crystal	symmetry	system	functional	remark	result
tetragonal ScNbPd14	#123	Li_Pd center (site 2 of 5), 1 in 28	HSE06 hybrid DFT	-	density of states within about 0.4 eV of the Fermi level 0.552 states/eV per atom
orthorhombic Li (lithium)	#71	-	r2SCAN meta-GGA	-	density of states within about 0.4 eV of the Fermi level 0.430 states/eV per atom
SrAg3Ga2	P6/mmm	neutral Sr vacancy, 36-atom cell	DFT (PBEsol)	-	density of states within about 0.4 eV of the Fermi level 0.424 states/eV per atom
hexagonal ordered Ta0.5Nb0.5N	#189	-	HSE06 hybrid DFT	-	density of states within about 0.4 eV of the Fermi level 0.031 states/eV per atom
cubic Fr2KAgF6	#225	neutral V_Fr center, 30-atom cell	r2SCAN meta-GGA	doubtful: the average over energy may be far from the value at the Fermi level itself, and can even change the other way	density of states within about 0.4 eV of the Fermi level 0.468 states/eV per atom
tetragonal ordered SrTa0.5Nb0.5O3	#123	neutral Ta_i center, 30-atom cell	OFR2	-	density of states within about 0.4 eV of the Fermi level 0.277 states/eV per atom
BaSrPt	P3m1	neutral Ba vacancy, 27-atom cell	rMS-RPBEl	-	density of states within about 0.4 eV of the Fermi level 0.519 states/eV per atom
L12-ordered Au3Cu	-	Hf_Au center, 3.7% Hf	r2SCAN meta-GGA	-	density of states within about 0.4 eV of the Fermi level 0.299 states/eV per atom
TiNb6Ga	Amm2	-	DFT (PBEsol)	-	density of states within about 0.4 eV of the Fermi level 1.010 states/eV per atom
Rh3Co7	Cm	Pt substituting for Rh (next to 10 Co and 2 Rh), 1 in 9	r2SCAN meta-GGA	-	density of states within about 0.4 eV of the Fermi level 0.816 states/eV per atom; spin polarisation near the Fermi level -58.02 %; net spin moment of the cell 45.68 μB; largest spin moment on one atom 2.053 μB
Sc2Sn3Bi	I41/amd	neutral Bi-on-Sc antisite, 24-atom cell	r2SCAN meta-GGA	-	density of states within about 0.4 eV of the Fermi level 0.471 states/eV per atom
rhombohedral MgSc2Au4Al	#166	-	WC	-	density of states within about 0.4 eV of the Fermi level 0.462 states/eV per atom